Task: estimate the PBEsol result for randomly distributed substitutional Sb on Al sites in cubic ruthenium aluminide (Pm-3m) (defect-to-lattice-site ratio 25.0:100, corresponding to 50% of the aluminum positions).
Answer: root-mean-square displacement of atoms from their ideal lattice positions 0.07 Å and largest principal strain against the equal-volume perfect lattice in any cell, good to 2 points 0.2 %

Q: What does PBEsol give for randomly distributed substitutional Ta on Cu sites in cubic copper (Fm-3m) (c = 12.0/100 per lattice site)?
A: The root-mean-square displacement of atoms from their ideal lattice positions is 0.10 Å and the largest principal strain against the equal-volume perfect lattice in any cell, good to 2 points is 0.5 %.